First-principles data

## a-SiO$_2$ with an OH site density of 4.1 sites/nm², reaction Ir(MeCp)(chd) → Ir(MeCp)* + chd (Ir(MeCp)(chd) = (1,3-cyclohexadiene)(methylcyclopentadienyl)iridium), supercell area of 1.45 nm²
optB88-vdW//r2SCAN+rVV10 results
remark: r2SCAN+rVV10 missed its lab check on barriers; one patch of a glass that a learned potential made; the products lie above the transition state; the slab has a lower form
energy barrier with respect to the adsorbed state: 1.90 eV
transition-state energy relative to the separated reactants: 0.60 eV

## a-HfO$_2$ with an OH site density of 6.7 sites/nm², reaction O-H* + Hf(NMe2)4 → O-Hf(NMe2)3* + HNMe2 (Hf(NMe2)4 = tetrakis(dimethylamido)hafnium) at a full inhibitor layer of pinacolborane (bound by HBpin + H* → BC6H12O2* + H2; 3.3 per nm²), supercell area of 1.19 nm²
r2SCAN+rVV10 results
remark: not checked against measurements; from a constrained structure, not a true saddle; one patch of a glass that a learned potential made
transition-state energy relative to the separated reactants: 5.65 eV
energy barrier with respect to the adsorbed state: 6.32 eV
transition-state energy difference between the inhibited and uninhibited surfaces (inhibited − uninhibited, each at its best site): 7.70 eV

## clean TiN(100), reaction 2 PC4H10O3* → PC4H10O2* + PC4H9O3* + HO* at a full inhibitor layer of butylphosphonic acid (bound by BuPO3H2 → PC4H10O3* + ½ H2; 5.6 per nm²), supercell area of 1.78 nm²
transition-state theory on optB88-vdW//r2SCAN+rVV10 results
remark: r2SCAN+rVV10 missed its lab check on layers' densities and losses; faster ways of decomposing weren't searched; other bonds change too; the product can fall back, so it assumes a further step that takes 1 s; the products may lie far above their lowest places; with estimated vibrations
log10 of the net turnover frequency in s⁻¹ at 150 °C, neglecting competing reactions: -29.1
log10 of the net turnover frequency in s⁻¹ at 250 °C, neglecting competing reactions: -23.5
log10 of the net turnover frequency in s⁻¹ at 350 °C, neglecting competing reactions: -19.8
log10 of the net turnover frequency in s⁻¹ at 450 °C, neglecting competing reactions: -17.1

## bare Ru(0001), reaction [C6H5O]* + Hf(NMe2)4 → NMe2* + [C6H5O]Hf(NMe2)3* (Hf(NMe2)4 = tetrakis(dimethylamido)hafnium) at a full inhibitor layer of phenol (bound by phenol → C6H5O* + ½ H2; 2.5 per nm²), less one molecule per cell,, 1.57 nm² cell
r2SCAN+rVV10 results
remark: an unconfirmed saddle
d$_{TS}$(Hf–O), reacting atoms: 2.13 Å
d$_{TS}$(Hf–N), reacting atoms: 3.24 Å
d$_{TS}$(N–Ru), reacting atoms: 3.01 Å

## bare W(110), dimethylbis(methylcyclopentadienyl)hafnium adsorbed on a full inhibitor layer of bis(dimethylamino)dimethylsilane (bound by SiMe2(NMe2)2 → SiC4H12N* + C2H6N*; 1.3 per nm²), 1.48 nm² cell
rev-vdW-DF2//r2SCAN+rVV10 results
remark: not checked against measurements
adsorption energy for molecular (undissociated) adsorption, negative if favorable: -0.58 eV